* Ga7PAs6 in R3, No. 146: r²SCAN ΔHf -0.47 eV per atom
* Pt3Cu3SnSb in Pmm2, No. 25: PBE ΔHf -0.16 eV per atom
* ZrMoSe2Te2 in Cm, No. 8: PBE+D3(BJ) ΔHf -0.65 eV per atom
* InGaAsBi in R3m, No. 160: PET-OMAD-S (machine-learned potential) ΔHf -0.07 eV per atom
* InAuP2O6 in C2, No. 5: LDA (remark: doubtful: it includes the strain energy of another functional's geometry) ΔHf -1.58 eV per atom
* TiNb7N8 in Pmmm, No. 47: PET-OMAD-S (machine-learned potential) ΔHf -1.28 eV per atom
* MoB4 in Immm: MACE-MPA-0 (machine-learned potential) ΔHf -0.18 eV per atom
* T-lanthanum cuprate in I4/mmm, No. 139: LDA (remark: doubtful: it includes the strain energy of another functional's geometry) ΔHf -2.96 eV per atom